Computed values

Crystal	Space group	Case	Method	Remark	Net spin on the atom (in its Voronoi cell) [electrons]
4H-SiC	P63mc	Cl on C's site next to vanadium (V, which isn't a vacancy) on Si's site, 4H polytype, charge +1, spin 3/2, on the quasi-cubic site of C and the quasi-cubic site of Si, about Cs symmetry, nucleus: Si with 4 C at 1.85 to 1.93 Å, 2.7 Å from the atom with the most spin, mean of 2 alike	r2SCAN on HSE06 geometries	-	0.019
monoclinic HfO2	P2_1/c	defect pair of a missing hafnium atom and tungsten on the hafnium site, charge -1, spin 1/2, about C1 symmetry, nucleus: Hf with 7 O at 2.05 to 2.26 Å, 3.63 Å from the atom with the most spin	PBEsol on HSE06 geometries	this charge is never the stable one	0.000